Computed values

| Compound | Symmetry | System | Functional | Remark | Result |
|---|---|---|---|---|---|
| GaP(001)-(2×4) with mixed dimers and no other adsorbates | - | reaction PH3(g) + Cl* → PH2* + HCl(g) (exchange with a surface group; the molecule's H atom bonds to the surface group's Cl atom, and the rest of the molecule stays on the surface) at a surface Ga atom, adsorbate on an adjacent P: H, cell area: 2.36 nm² | rev-vdW-DF2//r²SCAN+rVV10 | not checked against measurements; a lower path may exist; the barrier may be largely the molecule's release from another site | energy barrier relative to the adsorbed reactants 1.18 eV; transition-state energy relative to the separated reactants 0.55 eV; activation barrier for the reverse reaction, starting from the adsorbed products 0.13 eV; overall Ea (max. rise from any state to a later state, incl. desorption) 1.29 eV |
| bare Ge(100) slab with p(2×2) dimer buckling | - | C atom (in CH2; bonded to 2 H, and to 2 Ge of the surface) of reacted CH2 (inserted into a surface Ge-Ge bond), 0.78 nm⁻² coverage | r²SCAN ΔSCF on r²SCAN+rVV10 geometries | not checked against measurements; other products may be lower | C 1s XPS peak shift in binding energy, referenced to C with 4 bonded H neighbours in CH4 vapour -2.52 eV; initial-state contribution to the C 1s core-level shift relative to C bonded to 4 H in gas-phase CH4 1.57 eV; C 1s BE shift due to final-state effects, referenced to C with 4 bonded H neighbors in CH4 vapor -4.09 eV |
| amorphous indium-gallium oxide (1:2 In:Ga) | - | O atom (bonded to 1 In and 2 Ga at 1.83 to 2.16 Å), quenched, defect-free, sample ID 5 | HSE06 on r²SCAN geometries | such values missed their lab check; a learned potential made the glass | ¹⁷O QCC (C_Q) 4.99 MHz |
| reaction of H3O⁺(aq) with the AlN model cluster AlF2(H2O)-NHAl(OH)2(H2O) that hydrolyzes the Al–N bond | - | extra explicit H2O: 3, etchant: 1 mol/L, reaction type: hydrolysis | ωB97M-V/SMD//B3LYP-D4 | this method missed its lab check; includes the metal's uptake of water; the metal may hold too few waters; forms with a further bridge, which can be much lower, were left out | ΔGRC relative to isolated reactants (T = 25 °C) -37.2 kJ/mol; Gibbs energy of the activated complex for aluminum–nitrogen bond rupture minus that of the isolated reactants at 25 °C 25.3 kJ/mol; ΔG of the product complex vs. separated reactants (25 °C) -91.0 kJ/mol |
| HI* → H* + I* on Al3Sc(111) (Al/Sc-terminated) with 6.0 I/nm² preadsorbed | - | surface cell area 1.16 nm² | r²SCAN+rVV10//rev-vdW-DF2 | the same calculation in rev-vdW-DF2 missed its lab check on clean surfaces' barriers; it binds differently on the clean surface; the clean surface's value is doubtful | ETS(covered) − ETS(clean), both relative to the gas phase 0.32 eV |
| single silver adatom on aluminum (111) subjected to 3% in-plane biaxial compression | - | - | r²SCAN+rVV10 in VASP | not checked against measurements | ΔE_hop, easy direction 0.072 eV |
| bilayer of α-In2Se3-type Ga2Te3 (fourfold side down) on α-In2Se3-type Ga2Te3 (fourfold side up) in AcBbA AcCbA stacking | - | anion positions in capital letters, lowest atomic plane first | optB86b-vdW | not checked against measurements; rough, as the gap is nearly or fully closed; a layer's own planes slip at some shifts, so it may keep its form only by symmetry; sensitive to the choice of valence shells | energy relative to AcBbA BaAcB stacking 93.82 meV per unit cell; distance from the top atomic plane of the lower layer to the bottom atomic plane of the upper layer 4.209 Å |
| Ge wet-etch step modeled by Ge-Ge cleavage of the Ge(GeH3)(OH)2-GeH3 cluster with HF in water | - | no extra explicit H2O, [etchant] = 1 M, direct route, no adduct | LC-ωPBE-D3(BJ)/SMD//B3LYP-D4 | this method missed its lab check | ΔGRC relative to isolated reactants (T = 25 °C) -4.8 kJ/mol; relative free energy of the transition state with respect to the separated reactants, Ge-F forms, Ge-Ge breaks and H transfers, 25 °C 179.0 kJ/mol; ΔG of the product complex vs. separated reactants (25 °C) -29.1 kJ/mol |
| 4H-SiC | - | complex formed by an As-for-Si substitution and a Ti-for-Si substitution, 4H polytype, charge 0, spin 1/2, on the hexagonal site of Si and the quasi-cubic site of Si, about Cs symmetry, nucleus: Ti with 4 C at 2.01 to 2.13 Å, part of the defect and with the most spin | HSE06 | transition-metal guests' couplings missed their lab check; the orbital term is left out, and may be large | axial component of the ⁴⁷Ti hyperfine tensor, (A∥ − a_iso)/2 12.6 MHz |
| amorphous In-Ga-Zn oxide (In:Ga:Zn = 1:3:6) | - | Zn atom (bonded to 4 O; 3.70 Å from the defect) at an O vacancy (charge +2; the missing O was bonded to 4 Zn; nearest metals Zn at 2.4 Å, Zn at 2.8 Å, Zn at 3.0 Å, Zn at 3.1 Å and Ga at 3.6 Å) | r2SCAN | such values missed their lab check; a learned potential made the glass; includes a lasting rearrangement of the glass | ⁶⁷Zn quadrupole coupling constant (C_Q) 24.4 MHz; EFG asymmetry parameter η 0.84 |
| (CH3)3CNH2 adsorbed on the Ru(0001) surface precovered with 11.8 × 10^14 F atoms/cm² | - | surface cell area 1.02 nm² | r²SCAN+rVV10//rev-vdW-DF2 | the same calculation in rev-vdW-DF2 missed its lab check on clean surfaces | adsorption energy (negative values indicate binding) -2.04 eV; adsorption energy relative to that on the clean surface (positive = destabilized) -0.39 eV |
| hydroxyl-covered α-Al2O3(0001) surface bearing 15.3 bridging OH groups nm⁻² | - | reaction O-H* + VO(OiPr)3 → O-VO(OiPr)2* + iPrOH (first ligand exchange), 1.37 nm² surface cell | ωB97M-V//r²SCAN+rVV10 | r2SCAN+rVV10 missed its lab check on barriers | activation barrier relative to the adsorbed state 1.31 eV; transition-state energy relative to the separated reactants -0.31 eV; Ea,rev (from adsorbed products) 0.63 eV; effective energy barrier including the desorption step (largest climb from any state to any later state) 1.31 eV |
| clean amorphous HfO2 | - | surface Hf atom (bonded to 5 O, and to O of the adsorbate; 1.7 Å below the adsorbate-free surface's top heavy atom) beside intact adsorbed MeOH, 0.84 nm⁻² coverage | r²SCAN ΔSCF on r²SCAN+rVV10 geometries | its lab check passed, but had no case like this; one small patch, and a learned potential made the glass; its calibration, in a metal, may not carry over; at best metastable, as a reacted form is lower; less sure for a transition metal in a compound | EB(Hf 4f7/2) (adsorbate-free surface E_vac = 0, calibrated to one experimental line) 22.32 eV |
| amorphous gallium-zinc oxide (2:1 Ga:Zn) | - | Zn atom (bonded to 5 O; 3.12 Å from the defect) at interstitial H (charge -1; as a hydroxyl; nearest metals Ga at 2.4 Å, Zn at 2.7 Å, Ga at 2.7 Å, Ga at 3.0 Å and Zn at 3.1 Å) | r2SCAN | not checked against measurements; a learned potential made the glass; metals trap two of the electrons; without the cell's charged background, about 0.2 eV higher per unit of positive charge; with the core hole its sign may differ | initial-state Zn 1s core-level binding energy shift relative to the Zn average in the defect-free film -0.04 eV; Zn 1s binding energy shift in the initial-state approximation, relative to the same atom without the defect 0.09 eV |
| perovskite-phase BaTiO3 with Nd occupying 3 of the Ba sites and Al occupying 3 of the Ti sites in 8 formula units | - | P1, one SQS, σij = 0, pseudocubic frame with a ≤ b ≤ c | PBEsol on r²SCAN+rVV10 geometries | not checked against measurements | average Born effective charge of Ti along the a axis 6.08 e; ⟨Z*bb⟩ of Ti 6.72 e; mean Z*cc(Ti) 6.63 e; average Born effective charge of Al along the a axis 3.97 e; ⟨Z*bb⟩ of Al 3.32 e; mean Z*cc(Al) 3.32 e |
| wurtzite ZnO | P63mc | Ag on Zn's site next to Sn on Zn's site, charge +2, spin 1/2, about C1 symmetry, nucleus: Zn with 4 O at 1.94 to 2.00 Å, 3.05 Å from the atom with the most spin | DD-PBE0 on HSE06 geometries | the sign means little, as η is near 1 | CQ(⁶⁷Zn) -7.20 MHz |